Calculated properties

With PBEsol on HSE06 geometries, we obtain for the N_{O}-F_{i} associate in quartz (silicon dioxide) (space group P3221) (charge -1, spin 1/2, about C1 symmetry, nucleus: O with 2 Si at 1.60 to 1.63 Å, 2.74 Å from the atom with the most spin) an a_iso(¹⁷O) of 0.57 MHz, an axial component of the ¹⁷O hyperfine tensor, (A∥ − A_iso)/2 of -1.81 MHz, a nuclear quadrupole coupling constant of ¹⁷O of -4.97 MHz and a net spin within the atom's Voronoi cell of 0.010 electrons.
Calculations on C on O's site next to interstitial F in monoclinic HfO2 (space group P21/c) (charge 0, spin 1/2, on the O site with 3 Hf at a mean 2.08 Å, about C1 symmetry, nucleus: O with 1 C at 1.44 Å and 3 Hf at 2.11 to 2.21 Å, 1.44 Å from the atom with the most spin) with r2SCAN on HSE06 geometries (remark: a lower, rearranged state exists; in a test radical the isotropic part was over 25% off the all-electron value) yield an a_iso(¹⁷O) of -26.9 MHz and an axial component of the ¹⁷O hyperfine tensor, (A∥ − A_iso)/2 of -17.0 MHz.
With HSE06, we obtain for the Cu_{Zn}-v_{Zn} associate in wurtzite zinc(II) oxide (charge +1, spin 2, about C1 symmetry, nucleus: O with 1 Cu at 1.90 Å and 3 Zn at 2.01 to 2.03 Å, 1.9 Å from the atom with the most spin, mean of 2 alike) (remark: the ground state is unsure; sensitive to the k-mesh) an a_iso(¹⁷O) of -12.9 MHz, an axial component of the ¹⁷O hyperfine tensor, (A∥ − A_iso)/2 of -8.70 MHz, a nuclear quadrupole coupling constant of ¹⁷O of -4.19 MHz, an asymmetry parameter η of 0.11, a net spin within the atom's Voronoi cell of 0.218 electrons and a spin-up minus spin-down s occupation in the atom's PAW sphere of 0.008 electrons.
With DD-PBE0 on HSE06 geometries, we obtain for a Fe_{Ti} center in rutile (titania) (charge +1, spin 3/2, about C2v symmetry, nucleus: O with 2 Ti at 1.91 Å and 1 Fe at 2.04 Å, 2.04 Å from the atom with the most spin) (remark: this charge is never the stable one; the ground state is unsure) an a_iso(¹⁷O) of -0.53 MHz, an axial component of the ¹⁷O hyperfine tensor, (A∥ − A_iso)/2 of 0.69 MHz, a nuclear quadrupole coupling constant of ¹⁷O of -4.11 MHz and a net spin within the atom's Voronoi cell of -0.014 electrons.